[optB88-vdW] H4 N2 Sr1 [I41/amd], (110) surface plane, 9.6-Å-thick slab: calculated smallest direct gap = 2.333 eV